First-principles data

Within r2SCAN+SOC, SrIr₂SnSb(100) (space group #129) (8.8 Å film) is found to have a work function of 3.8 eV.

Within PBEsol, Cu₂Si(101̄0) (space group #189) (15.9 Å film) is found to have a work function of 4.8 eV.

Within HSE06, the (001) surface of CrAl8 (space group I4/mmm) (3.9 Å film) is found to have a work function of 4.5 eV.

RaRhF₆(112̄0) (space group #166) (11.4 Å film) was studied in PBEsol, where its work function equals 6.9 eV.

YRuZn₂(100) (space group #139) (8.0 Å film) was studied in PBEsol, where its work function equals 3.8 eV.

Within PBEsol, Ti₂Te(100) (space group #12) (14.1 Å film) is found to have a work function of 4.0 eV.

Ta₂Ru₃IrAl₂(110) (space group #99) (10.8 Å film) was studied in HISS, where its work function equals 4.8 eV.

Mg₄La₂PtAg(010) (space group #38) (6.6 Å film) was studied in r²SCAN, where its work function equals 3.2 eV.

A thin film exposing the (0001) face of Mg₂Sc₃Pd₄ (about 9 Å thick (on the ordered crystal's own axes), with Hf for the outermost Sc) was studied in r²SCAN, where its work function equals 3.0 eV.

Within r²SCAN, EuCuGa₃(100) (space group #107) (4.2 Å film) (remark: not the ground state) is found to have a work function of 3.9 eV.

Sc₃Cu₄Si₂(101̄0) (space group #189) (21.9 Å film) was studied in HSE06, where its work function equals 3.5 eV.

Within LDA, a thin film exposing the (001) face of CaGaAl₂ (about 11 Å thick (on the ordered crystal's own axes), with In for the outermost Al) is found to have a work function of 4.0 eV.

Within PBEsol, the (001) surface of Cu7GaAl4 (space group P-1) (19.0 Å film) is found to have a work function of 4.6 eV.

YMnSiN(100) (space group #129) (5.4 Å film) was studied in HSE06 (remark: doubtful), where its work function equals 3.4 eV.

A thin film exposing the (110) face of Pd₂AuBi (about 9 Å thick, with Ag for the outermost Au) was studied in LDA, where its work function equals 4.7 eV.

A thin film exposing the (101̄1) face of W₃Te₄ (about 14 Å thick, with Se for the outermost Te) was studied in TASK, where its work function equals 4.7 eV.

HfZr₂C₃(101̄0) (space group #164) (14.2 Å film) was studied in r2SCAN+rVV10+SOC, where its work function equals 3.6 eV.

A thin film exposing the (101) face of IrAuSn₄ (about 11 Å thick ({111} on the underlying cubic axes), with Ge for the outermost Sn) was studied in LDA, where its work function equals 4.7 eV.

Within optB86b-vdW, Ti₃WRu₂(110) (space group #123) (8.7 Å film) is found to have a work function of 4.7 eV.

A (11-20) film of V2AlC (about 7 Å thick (on the ordered crystal's own axes)) was studied in PBEsol, where its work function equals 3.7 eV.

Within PBEsol, the (101) surface of MnN (space group I4/m) (8.3 Å film) is found to have a work function of 4.4 eV.

Within vdW-DF3-opt2, Ta₂NbWC₂(112̄0) (space group #156) (4.6 Å film) is found to have a work function of 3.9 eV.

The (110) surface of MgZrPdCu (space group F-43m) (9.1 Å film) was studied in LDA, where its work function equals 3.9 eV.

Zr₂TaGe₆(001) (space group #21) (20.8 Å film) was studied in r²SCAN, where its work function equals 3.7 eV.

NbCoAl(100) (space group #62) (12.1 Å film) was studied in HSE06, where its work function equals 4.1 eV.

Within PBEsol, a 2D sheet of WSnS₂Se₂ (remark: doubtful) is found to have a work function of 5.6 eV.

A (001) film of Ni8Ga2Sb (about 11 Å thick (on the ordered crystal's own axes), with Pt for the outermost Ni) was studied in PBEsol, where its work function equals 5.0 eV.

Within r²SCAN, the (101) surface of Zr4AlAs (space group P4/mcc) (6.3 Å film) is found to have a work function of 3.5 eV.

The (100) surface of SrIn2Bi (space group Pmmn) (4.9 Å film) was studied in vdW-DF2, where its work function equals 4.2 eV.

Sc₄Ru₃Fe(100) (space group #139) (4.5 Å film) was studied in HSE06, where its work function equals 3.6 eV.

A thin film exposing the (110) face of Ti₂TaIr (about 9 Å thick) was studied in BLYP, where its work function equals 3.3 eV.

Within v2-sregTM, the (0001) surface of RhNi3 (space group P63/mmc) (6.1 Å film) is found to have a work function of 5.1 eV.